Q: What does harmonic transition-state theory on RPBE//rev-vdW-DF2 give for the reaction Rh(C2H4)2(acac)* → Rh(C2H4)2* + acac* on Rh(111) precovered with 5.1 C2H5 per nm² (1.57 nm² cell, acac: acetylacetonate) (remark: DFT didn't follow the whole path; may be too fast, as any rise to the separated fragments isn't counted)?
A: The log10 γ (reaction probability per gas-phase collision with the surface, no blocking by the layer, 300 °C) is -43.4.